Formula  Symmetry  Case  Method  Remark  Substitution energy [eV]
Al5GaN5P  P3m1  Hg_Al (site 2 of 5), 1/15 substitution  DFT-r2SCAN  doubtful: it includes the strain energy of another functional's geometry  4.60
MoP (molybdenum phosphide)  P3m1  Sb_P, 1/18 substitution  PET-OMAD-S (machine-learned potential)  -  2.79
Sr2TiSnO6  I4/m  Sb substituting for Sn, 1 in 4  SevenNet-l3i5 (machine-learned potential)  -  1.37
ScLuSi2O7  C2  N_O (site 1 of 4), 1/21 substitution  MACE-MPA-0 (machine-learned potential)  -  4.90
ScGe2SbSe5  -  Sn_Sb in a sheet, 1/4 substitution  PET-OMAD-S (machine-learned potential)  -  -0.49
Mo2W2SSe7  Cm  I_Se (site 7 of 7), 1/14 substitution  DFT (LDA)  doubtful: it includes the strain energy of another functional's geometry  1.14
SnGe6Si3  R3m  Bi substituting for Ge (site 3 of 6), 1 in 18  DFT-r2SCAN  -  1.39
NbP (niobium phosphide)  Imm2  Si_P (site 1 of 2), -3% biaxial strain in the (100) plane, 1/18 doping  DFT-PBE  -  1.60
GeSi4C5  I-4  Ga_Ge, 1/4 substitution  rSCAN  doubtful: it includes the strain energy of another functional's geometry  1.15
tetragonal strontium hafnate  -  La_Sr, 1/6 substitution  DFT-PBEsol  doubtful  0.93
TaBGe2  P3m1  P_Ge (7-fold site), 1/18 substitution  LAK  doubtful: it includes the strain energy of another functional's geometry  -0.02
GeSi2C2Sn  I-4m2  As_Sn, 1/5 substitution  DFT (LDA)  -  0.88
VTaS4  P-6m2  Cr_Ta, 1/4 substitution  PBE+D3(BJ)  -  1.07
TiS3 (titanium trisulfide)  P2_1/m  N_S (site 2 of 3), 1/24 substitution  DFT (LDA)  doubtful: it includes the strain energy of another functional's geometry  2.42
NbTiC2  R-3m  W_Ti, 1/7 substitution  WC  doubtful: it includes the strain energy of another functional's geometry  1.85
GaAl2N3  P3m1  O substituting for N (site 5 of 6), 1 in 24  MACE-MPA-0 (machine-learned potential)  -  -2.08
Al8CdCu3  Cmmm  Au_Cu (site 2 of 2), 1/6 substitution  MACE-MPA-0 (machine-learned potential)  -  -0.72
AcN  P63mc  C substituting for N, 1 in 24  MACE-MPA-0 (machine-learned potential)  -  3.18
Hf3Ge2  P4/mbm  Al_Ge, 1/12 substitution  PET-OMat-S (machine-learned potential)  -  0.97
Zr2Hf2CN3  R3m  O_N (next to 6 Zr), 1/12 substitution  r²SCAN+rVV10  doubtful: it includes the strain energy of another functional's geometry  -1.70
Zr3SiO8  Cmmm  Sb substituting for Zr (site 2 of 2), 1 in 6  AM05  doubtful: it includes the strain energy of another functional's geometry  6.65
Ru2Al3  I4/mmm  Zn substituting for Al (next to 6 Al and 8 Ru), 1 in 15  DFT-r2SCAN  -  1.51
ZrHf3N4  P4/mmm  C_N (next to 2 Hf and 4 Zr), 1/16 substitution  TPSS  doubtful: it includes the strain energy of another functional's geometry  1.24
Mo4SSe3Te4  P3m1  As substituting for Te (site 4 of 4), 1 in 12  r²SCAN+rVV10  -  0.58